Simulation summary

r2SCAN gives La2Ni3RhAs4 (space group P-4m2) a mean Bader basin volume (La) of 20.3 Å³, a mean Bader basin volume (Ni) of 13.2 Å³, a mean Bader basin volume (Rh) of 18.3 Å³ and a mean Bader basin volume (As) of 19.0 Å³. r2SCAN+rVV10 gives Rb2MgSnCl6 (space group Fm-3m) a mean Bader basin volume (Rb) of 30.6 Å³, a mean Bader basin volume (Mg) of 5.4 Å³, a mean Bader basin volume (Sn) of 20.4 Å³ and a mean Bader basin volume (Cl) of 33.5 Å³. r2SCAN+U predicts that SrV3O8 (space group C2/m) has a mean Bader basin volume (Sr) of 17.8 Å³, a mean Bader basin volume (V) of 7.3 Å³ and a mean Bader basin volume (O) of 16.0 Å³. r2SCAN gives Dy2Ni3Si5 (space group Ibam) a mean Bader basin volume (Dy) of 15.2 Å³, a mean Bader basin volume (Ni) of 14.2 Å³ and a mean Bader basin volume (Si) of 15.0 Å³. r2SCAN gives Cs2NaErF6 (space group Fm-3m) a mean Bader basin volume (Cs) of 32.4 Å³, a mean Bader basin volume (Na) of 8.3 Å³, a mean Bader basin volume (Er) of 12.2 Å³ and a mean Bader basin volume (F) of 16.0 Å³. r2SCAN+rVV10 gives BaCdP (space group C2/m) a mean Bader basin volume (Ba) of 29.3 Å³, a mean Bader basin volume (Cd) of 24.3 Å³ and a mean Bader basin volume (P) of 33.8 Å³. r2SCAN+rVV10 gives Fr2NaYbI6 (space group Fm-3m) a mean Bader basin volume (Fr) of 47.9 Å³, a mean Bader basin volume (Na) of 9.3 Å³, a mean Bader basin volume (Yb) of 15.7 Å³ and a mean Bader basin volume (I) of 53.2 Å³. r2SCAN predicts that La2MnO2Se2 (space group Cmc21) has a mean Bader basin volume (La) of 19.9 Å³, a mean Bader basin volume (Mn) of 13.6 Å³, a mean Bader basin volume (O) of 13.3 Å³ and a mean Bader basin volume (Se) of 32.8 Å³. r2SCAN+rVV10 predicts that PbHg2S2I2 (space group P4/mbm) has a mean Bader basin volume (Pb) of 26.3 Å³, a mean Bader basin volume (Hg) of 24.0 Å³, a mean Bader basin volume (S) of 25.8 Å³ and a mean Bader basin volume (I) of 43.1 Å³. r2SCAN gives HfZr2Zn2 (space group P4/mbm) a mean Bader basin volume (Hf) of 21.8 Å³, a mean Bader basin volume (Zr) of 17.1 Å³ and a mean Bader basin volume (Zn) of 20.8 Å³. r2SCAN predicts that MnCoNiSb (space group F-43m) has a mean Bader basin volume (Mn) of 11.2 Å³, a mean Bader basin volume (Co) of 12.7 Å³, a mean Bader basin volume (Ni) of 12.8 Å³ and a mean Bader basin volume (Sb) of 18.9 Å³. r2SCAN gives ZrCoRhGa (space group F-43m) a mean Bader basin volume (Zr) of 12.5 Å³, a mean Bader basin volume (Co) of 13.9 Å³, a mean Bader basin volume (Rh) of 19.2 Å³ and a mean Bader basin volume (Ga) of 13.9 Å³.